{"compound": "gas-phase conversion of Al(CH₃)₃ to Al(CH₃)₂(PH₂) via protonolysis by PH₃ with release of CH₄", "method": "PBE0-D3(BJ)//ωB97X-D3(BJ)", "reaction enthalpy at 298 K [kJ/mol]": -56.8}
{"compound": "the gas-phase ligand exchange Ta(CH3O)5 + SiH2Cl2 → Ta(CH3O)4Cl + SiH2ClOCH3", "method": "ωB97M-V//ωB97X-D3(BJ)", "remark": "not checked against measurements", "reaction enthalpy at 298 K [kJ/mol]": -44.7, "Gibbs energy of reaction at 100 °C and 1 bar [kJ/mol]": -45.9, "Gibbs energy of reaction at 200 °C and 1 bar [kJ/mol]": -46.2, "Gibbs energy of reaction at 300 °C and 1 bar [kJ/mol]": -46.5, "Gibbs energy of reaction at 400 °C and 1 bar [kJ/mol]": -46.8}
{"compound": "gas-phase protolysis of the rhodium hexafluoroacetylacetonate Rh(hfac)(CO)₂ by HCl to RhCl(CO)₂ + enol Hhfac", "system": "Hhfac: hexafluoroacetylacetone (enol), hfac: hexafluoroacetylacetonate", "method": "PBE0-D3(BJ)//ωB97X-D3(BJ)", "remark": "the same calculation in ωB97M-V missed its lab check on transition metals' reaction enthalpies", "reaction enthalpy at 298 K [kJ/mol]": 76.3}
{"compound": "exchange reaction ScCl₃(g) + In(CH₃)₃(g) → Sc(CH₃)Cl₂(g) + In(CH₃)₂Cl(g)", "method": "PBE0-D3(BJ)//ωB97X-D3(BJ)", "remark": "not checked against measurements", "reaction enthalpy at 298 K [kJ/mol]": 52.8}